Simulation summary

At the r2SCAN+rVV10//rev-vdW-DF2 level, the reaction Hf(NH3)Cp2Cl* → Hf(NH3)Cp2* + Cl* on Hf/N-terminated HfN(100) (remark: this method puts whole depositions too far uphill) shows a reaction energy for separately adsorbed reactants and products of -1.51 eV.
According to r2SCAN+rVV10, the reaction SiCl3* → SiCl2* + Cl* (further dissociation; following Si2Cl6 → SiCl3* + SiCl3*; the grafted Si is bonded to one N of the surface; SiCl3 = trichlorosilyl) on bare β-Si3N4(0001) (1.50 nm² cell) (remark: not checked against measurements; other bonds change too; the starting surface has a lower form) has a ΔE_rxn of -2.83 eV.
According to RPBE//rev-vdW-DF2, the bond scission of adsorbed CH3CCHCCH that gives CH3CCHC* and CH* on the Al-terminated (10-11) surface of Ni2Al3 (remark: not checked against measurements) has a reaction energy for separately adsorbed reactants and products of -1.00 eV.
According to r2SCAN+rVV10//rev-vdW-DF2, the reaction N2H4* → 2 NH2* on Ru(0001) precovered with 1.3 dmbd per nm² (1.59 nm² cell, dmbd: 2,3-dimethylbutadiene) (remark: not checked against measurements) has a reaction energy for separately adsorbed reactants and products of -1.77 eV.
At the rev-vdW-DF2 on r2SCAN+rVV10 geometries level, the reaction S-S + H2 → S-H + H-S of one molecule with one S-S bond in amorphous GeS2 (at one 2.05 Å bond picked for a low transition state and as typical, with the attacked S bonded to 1 S and 1 Ge, and the leaving S to 1 S and 1 Ge at an angle of 100° to the bond) (remark: the same calculation in r2SCAN+rVV10 missed its lab check on reaction energies; a learned potential made the glass; includes a lasting rearrangement of the glass) shows a reaction energy relative to the gas-phase molecule and the pristine glass (negative = exothermic) of -0.30 eV.
According to optB88-vdW//rev-vdW-DF2, the reaction CH3CH2OH* → CH3CH2O* + H* on Mo(110) precovered with 10.7 O per nm² (1.12 nm² cell) (remark: not checked against measurements; the layer rearranges into a lower form than its reference; the layer has a lower arrangement that the search missed) has a reaction energy for separately adsorbed reactants and products of -1.16 eV.
At the r2SCAN+rVV10//rev-vdW-DF2 level, hfac* + HCOOH* → Hhfac* + HCOO* on Ir(100) (Hhfac: hexafluoroacetylacetone (enol), hfac: hexafluoroacetylacetonate) (remark: not checked against measurements) shows a reaction energy for separately adsorbed reactants and products of -0.75 eV.
At the rev-vdW-DF2 level, the reaction Rh(acac)(CO)2* + O* → Rh(CH3C(O)CHC(CH2)O)(CO)2* + OH* on Rh(100) (acac: acetylacetonate) (remark: this method puts whole depositions too far uphill) shows a reaction energy for separately adsorbed reactants and products of -0.17 eV.
According to RPBE//r2SCAN+rVV10, the etch step (*Si)2(*SiH)SiH + F2(g) → (*Si)(*SiH)SiHF + *SiF (F2 breaking the Si-Si back bond; doped with As; As in place of a subsurface Si, two bonds from the site) on Si(100)-(2×1), with one H on each dimer atom (1.18 nm² cell) (remark: not checked against measurements; a state is metallic, and so sensitive to the k-mesh) has a reaction energy at the most favourable site found (product relative to separated reactants) of -5.95 eV.
According to r2SCAN+rVV10, the reaction Si-O + HBr → Si-Br + H-O of one molecule with one Si-O bond in amorphous Si4O5N2 (at one 1.64 Å bond picked for a low transition state and for a low product, with the attacked Si bonded to 3 O and 1 N, and the leaving O to 2 Si at an angle of 94° to the bond) (remark: this method missed its lab check on reaction energies; a learned potential made the glass) has a reaction energy relative to the gas-phase molecule and the pristine glass (negative = exothermic) of -0.47 eV.
According to RPBE//rev-vdW-DF2, SiH3CH3* → SiH2CH3* + H* on Si-terminated C54-TiSi2(111) (8.8 preadsorbed Si/nm²) (simulation cell of 1.36 nm² in the surface plane) (remark: not checked against measurements) has a reaction energy for separately adsorbed reactants and products of -0.54 eV.
At the r2SCAN+rVV10 level, the etch step (*Ge)2(*GeI)GeI + H(g) → Ge-H-Ge, with the radical bridging the two atoms whose bond has parted (H• breaking the Ge-Ge dimer bond) on I-terminated Ge(100)-(2×1), one I per dimer atom (lateral cell area of 1.28 nm²) (remark: not checked against measurements; its electronic state is in doubt) shows a reaction energy relative to the separated reactants of -1.09 eV.